Calculated properties

Q: What does PBEsol+D3 give for the neutral point defect v_P (next to 4 Ga) in Ga₇AlN₆P₂ in #6 (32-atom supercell, referenced to the pure elements) (remark: doubtful: it includes the strain energy of another functional's geometry)?
A: The E_form is 1.0 eV.

Q: What does HSE06 give for the neutral point defect Nᵢ in Ga₂Al₃N₅ in #160 (40-atom supercell, referenced to the pure elements) (remark: doubtful: it includes the strain energy of another functional's geometry)?
A: The E_form is 4.9 eV.

Task: estimate the r2SCAN result for the neutral point defect v_Si (site 7 of 8) in GeSi₄C₂ in #8 (42-atom supercell, referenced to the pure elements).
Answer: E_form 2.0 eV

Q: What does HSE06 give for the neutral point defect Heᵢ in Ta₄NiAl in #124 (24-atom supercell, referenced to the pure elements) (remark: doubtful: it includes the strain energy of another functional's geometry)?
A: The E_form is 3.6 eV.